Calculated properties

| compound | space group | case | functional | remark | result |
|---|---|---|---|---|---|
| LaCO3F | P-62m | - | GGA-PBEsol | - | formation enthalpy -2.78 eV atom⁻¹ |
| GaTiN2 | P4/mmm | - | LDA (VWN) | - | average DOS within approximately ±0.4 eV of the Fermi level 0.353 states/eV per atom |
| Sb2S3 | P2_1/c | - | r2SCAN+D3(BJ) | - | lowest q = 0 optical phonon frequency ν_opt (minus sign if imaginary) 28.58 cm⁻¹ |
| Al2GaZr | I4/mmm | - | HSE | without LO-TO splitting | top zone-centre optical mode 297 cm⁻¹ |
| SnAl2BaO6 | P-3m1 | - | r2SCAN+rVV10 | - | electron effective mass m* 0.44 m0 |
| V4SiS8 | F-43m | in the V4SiSe8 lattice | PBEsol+DMFT | - | maximum long-time d-shell magnetic moment in the paramagnetic phase 0.909 Bohr magnetons; maximum equal-time d-shell moment 1.988 Bohr magnetons; effective mass enhancement 2.342 |
| WMoIrCu | Pmmm | - | r2SCAN+rVV10 | - | formation enthalpy 0.08 eV atom⁻¹ |
| PbZnP2 | I-42d | under biaxial strain of +3% in the (001) plane | GGA-PBEsol | without LO-TO splitting | top zone-centre optical mode 318 cm⁻¹ |
| BSe | P-3m1 | - | LDA | - | computed band gap 1.71 eV |
| CaAgCu | P4/nmm | - | GGA-PBEsol | - | mean atomic volume 20.6 Å³/atom |
| Cu2MgSiSeTe3 | Cm | - | HSE | without LO-TO splitting | top zone-centre optical mode 386 cm⁻¹ |
| Au3Ag | Pmm2 | - | r2SCAN+SOC | - | average DOS within approximately ±0.4 eV of the Fermi level 0.265 states/eV per atom |
| Ga4TeS3Se2 | Cm | - | WC | - | directionally averaged hole effective mass (harmonic mean) 0.465 m0 |
| HgZn3SSeTe2 | Cm | - | GGA-PBEsol | - | mean atomic volume 25.6 Å³/atom |
| InAgCaSi2 | I-4m2 | - | HSE | - | formation enthalpy -0.16 eV atom⁻¹ |
| B2Al3N3P2 | R3m | - | HSE | - | mean atomic volume 11.3 Å³/atom |
| Cd2RuZr3 | P4/mmm | in the Ti3RuCd2 lattice | HSE | - | computed band gap 0.00 eV |
| LaAuAgGe2 | I-4m2 | - | MACE-MPA-0 (machine-learned potential) | - | lowest q = 0 optical phonon frequency ν_opt (minus sign if imaginary) 31.40 cm⁻¹ |
| RuIrW2 | P4/mmm | - | HSEsol | - | computed band gap 0.00 eV |
| Na4Cu2PSb | Amm2 | - | optB88-vdW | - | computed direct gap E_g,dir 0.748 eV |
| SnZnSeO6 | P312 | - | LDA | - | lowest q = 0 optical phonon frequency ν_opt (minus sign if imaginary) 106.4 cm⁻¹ |
| Ta4GeC2P | P-6m2 | - | HISS | - | average DOS within approximately ±0.2 eV of the Fermi level 0.172 states/eV per atom |
| SnTlAgCl3F3 | P1 | - | r²SCAN | - | mean atomic volume 24.2 Å³/atom |
| Zn7CdSe2Te6 | Pmm2 | under biaxial strain of +0.8% in the (010) plane | GGA-PBEsol | - | lowest q = 0 optical phonon frequency ν_opt (minus sign if imaginary) 31.15 cm⁻¹ |